DFT results

When AsH3 adsorbed on bare θ-TaN(0001), ending in Ta (coverage 1.12 per nm², reacted: split into AsH (on Ta) and 2 × H (on Ta), 2 As-H bonds opened) is calculated with rev-vdW-DF2 (remark: the surface is metastable, as it has a lower form), the shortest bond from adsorbate As to surface Ta is 2.63 Å.